## (0001) surface of ruthenium with every fcc hollow occupied by one hydrogen atom, C atom (bonded to 2 H, N and C; one of 4 alike) of intact adsorbed SiH2(NEt2)2, adsorbate coverage of 0.63 per nm²
RPBE ΔSCF on r2SCAN+rVV10 geometries results
remark: not checked against measurements; at best metastable, as a reacted form is lower
core-level C 1s binding-energy shift (relative to C bonded to 2 H, N and C in gaseous SiH2(NEt2)2, after adding the adsorbate-free surface's work function): -0.77 eV

## W(110) (clean surface), C atom (in CH3; bonded to 3 H, and to 3 W of the surface) of reacted SiMe3(NHSiMe3) (split into C5H16NSi2 (on W) and CH3 (on W)), adsorbate coverage of 0.88 per nm²
PBEsol ΔSCF on r2SCAN+rVV10 geometries results
remark: not checked against measurements; other products may be lower
core-level C 1s binding-energy shift (relative to C bonded to 3 H and Si in gaseous SiMe3(NHSiMe3), after adding the adsorbate-free surface's work function): -0.19 eV

## β-Si3N4(10-10) with 4.5 NH2 and 4.5 NH per nm², C atom (in C5H7O2, which has no bond to the surface; bonded to H and 2 C) of reacted acetylacetone (enol) (split into C5H7O2 (with no bond to the surface) and H (on N)), coverage 0.76 per nm²
PBEsol ΔSCF on r2SCAN+rVV10 geometries results
remark: not checked against measurements; other products may be lower
C 1s core-level shift with respect to the C bound to H and 2 C atoms in gaseous Hacac: -2.05 eV

## bare, unpassivated NiSi(010) (space group No. 62, Pnma setting, b shortest), C atom (bonded to 3 H and Al; one of 2 alike) of intact adsorbed AlHMe2, adsorbate coverage of 0.89 per nm²
r2SCAN ΔSCF on r2SCAN+rVV10 geometries results
remark: not checked against measurements; the thin slab distorts; the surface is metastable, as it has a lower form; partly dissociated, with a bond stretched by over 18%; at best metastable, as a reacted form is lower
core-level C 1s binding-energy shift (relative to C bonded to 3 H and Al in gaseous AlHMe2, after adding the adsorbate-free surface's work function): -1.74 eV
initial-state part of the C 1s shift (relative to C bonded to 3 H and Al in gaseous AlHMe2, after adding the adsorbate-free surface's work function): 0.30 eV
final-state (screening) part of the C 1s shift (relative to C bonded to 3 H and Al in gaseous AlHMe2, after adding the adsorbate-free surface's work function): -2.04 eV

## SiO<sub>2</sub> (amorphous, dried, strained and exposed Si, free OH: 1.4/nm²), C atom (bonded to N and 3 C; one of 2 alike) of intact adsorbed SiH2(NHtBu)2, adsorbate coverage of 0.69 per nm²
HSE06 ΔSCF on r2SCAN+rVV10 geometries results
remark: not checked against measurements; one small patch, and a learned potential made the glass; the surface is metastable, as it has a lower form
core-level C 1s binding-energy shift (relative to C bonded to N and 3 C in gaseous SiH2(NHtBu)2): 1.04 eV

## bare alpha-Al<sub>2</sub>O<sub>3</sub> (1-102), C atom (bonded to 3 H and C; one of 2 alike) of intact adsorbed acetylacetone (enol), adsorbate coverage of 0.82 per nm²
PBEsol ΔSCF on r2SCAN+rVV10 geometries results
remark: not checked against measurements; at best metastable, as a reacted form is lower
ΔBE(C 1s) relative to the C bonded to 3 H and C in gaseous acacH, average of 2 such atoms: 0.22 eV

## bare wurtzite ZnO(10-10), C atom (in CH3; bonded to 3 H, and to Zn of the surface) of the adsorbed product of the step AlMe3 → AlMe2* + Me*, coverage 0.75 per nm²
r2SCAN ΔSCF on r2SCAN+rVV10 geometries results
remark: not checked against measurements; the product may have lower forms
ΔBE(C 1s) vs. C bonded to 3 H and Al in AlMe3(g): -1.58 eV
ΔBE_initial(C 1s) vs. C bonded to 3 H and Al in AlMe3(g): 0.13 eV
final-state (screening) contribution to the C 1s core-level shift relative to C bonded to 3 H and Al in gaseous AlMe3: -1.71 eV

## GaN(10-10) (clean surface), C atom (bonded to 3 H and Si; one of 3 alike) of intact adsorbed SiMe3Cl, adsorbate coverage of 1.01 per nm²
r2SCAN ΔSCF on r2SCAN+rVV10 geometries results
remark: not checked against measurements; at best metastable, as a reacted form is lower
C 1s BE shift referenced to C attached to 3 H and one Si in chlorotrimethylsilane vapor: -0.49 eV
initial state contribution to the C 1s XPS shift relative to C bonded to 3 H and Si in SiMe3Cl vapour: 0.73 eV
final-state contribution to the C 1s core-level shift vs. C bonded to 3 H and Si in gas-phase SiMe3Cl: -1.22 eV

## Mo(110) (clean surface), C atom (bonded to 3 H and C; one of 6 alike) of intact adsorbed Mo(NtBu)2(NMe2)2, adsorbate coverage of 0.65 per nm²
r2SCAN ΔSCF on r2SCAN+rVV10 geometries results
remark: not checked against measurements; at best metastable, as a reacted form is lower
core-level C 1s binding-energy shift (relative to C bonded to 3 H and C in gaseous Mo(NtBu)2(NMe2)2, after adding the adsorbate-free surface's work function): -0.56 eV
initial-state part of the C 1s shift (relative to C bonded to 3 H and C in gaseous Mo(NtBu)2(NMe2)2, after adding the adsorbate-free surface's work function): 1.34 eV
final-state (screening) part of the C 1s shift (relative to C bonded to 3 H and C in gaseous Mo(NtBu)2(NMe2)2, after adding the adsorbate-free surface's work function): -1.90 eV

## monoclinic HfO<sub>2</sub>(-111) hydroxylated to 2.3 bridged and 2.3 terminal OH groups/nm², C atom (bonded to 2 H and 2 C; one of 2 alike) of intact adsorbed butanal, adsorbate coverage of 0.76 per nm²
HSE06 ΔSCF on r2SCAN+rVV10 geometries results
remark: not checked against measurements; a bond of the surface opens
core-level C 1s binding-energy shift (relative to C bonded to 2 H and 2 C in gaseous butanal, a mean over 2 such atoms): -1.34 eV

## 4H-SiC (space group P63mc), F on C's site next to Si on C's site, 4H polytype, charge +3, on the C site with 4 Si at 1.89 Å, atom: C with 4 Si at 1.81 to 1.92 Å, 3.1 Å from the defect
HSE06 ΔSCF on r2SCAN geometries results
remark: such values missed their lab check
C 1s BE shift referenced to the same crystallographic site in the pristine host: 1.50 eV
ΔE<sub>B</sub>(C 1s) relative to the perfect-crystal C site average: 1.47 eV

## InP(110) (clean surface), C atom (bonded to O and 2 C, and to P of the surface) of intact adsorbed hexafluoroacetylacetone (enol), adsorbate coverage of 0.68 per nm²
r2SCAN ΔSCF on r2SCAN+rVV10 geometries results
remark: not checked against measurements
C 1s core-level shift vs. gas-phase hexafluoroacetylacetone (reference C bonded to O and 2 C, 1.31, 1.36 and 1.52 Å from its non-H neighbours): -2.49 eV
initial-state part of the C 1s shift (relative to C bonded to O and 2 C in gaseous Hhfac, 1.31, 1.36 and 1.52 Å from its heavy neighbours): -0.45 eV
final-state (screening) part of the C 1s shift (relative to C bonded to O and 2 C in gaseous Hhfac, 1.31, 1.36 and 1.52 Å from its heavy neighbours): -2.04 eV